Calculated properties

| formula | symmetry | functional | remark | computed band gap [eV] |
|---|---|---|---|---|
| TiGe2O6 | R3 | hybrid DFT (HSE06) | - | 4.50 |
| cubic Pb2DyNa | No. 225 | DFT (r2SCAN) | 4f levels left out | 0.00 |